{"formula": "AgAl intermetallic", "sg": "P4/mmm", "case": "(1 0 0) slab, 12.8-Å-thick slab", "xc": "rMS-RPBEl", "remark": "doubtful: it includes the strain energy of another functional's geometry", "surface energy per unit area [J/m^2]": 0.94}
{"formula": "AgPbSeF(1 0 1) surface", "sg": "P4/nmm", "case": "11.2-Å-thick slab", "xc": "MS1", "remark": "doubtful: it includes the strain energy of another functional's geometry", "surface energy per unit area [J/m^2]": 0.38}
{"formula": "Pd2Ge (palladium germanide)", "sg": "I4/mmm", "case": "(1 0 0) slab, 13.9-Å-thick slab", "xc": "DFT-LDA", "remark": "doubtful: it includes the strain energy of another functional's geometry", "surface energy per unit area [J/m^2]": 1.42}
{"formula": "Ag2Sn3Se8 (silver tin selenide)", "sg": "C2/m", "case": "(1 1 0) slab, 13.0-Å-thick slab", "xc": "DFT-LDA", "remark": "doubtful: it includes the strain energy of another functional's geometry", "surface energy per unit area [J/m^2]": 0.25}
{"formula": "CrRu3", "sg": "P63/mmc", "case": "(10-10) surface, 11.5 Å film", "xc": "r2SCAN meta-GGA", "remark": "doubtful: the cells may be in different spin or electronic states, so their differences needn't come from the stated change", "surface energy per unit area [J/m^2]": 2.67}
{"formula": "C14 Nb2Ni3Si(10-10) surface", "case": "8.3-Å-thick slab", "xc": "HSE06 hybrid DFT", "remark": "doubtful: it includes the strain energy of another functional's geometry", "surface energy per unit area [J/m^2]": 2.44}
{"formula": "Pd2AsSe(0 0 1) surface", "sg": "P21/c", "case": "11.4-Å-thick slab", "xc": "MACE-MPA-0 (machine-learned potential)", "surface energy per unit area [J/m^2]": 0.69}
{"formula": "Au5Cu4 intermetallic", "sg": "I4/mmm", "case": "(0 0 1) slab, 7.3-Å-thick slab", "xc": "DFT (PBEsol)", "surface energy per unit area [J/m^2]": 1.42}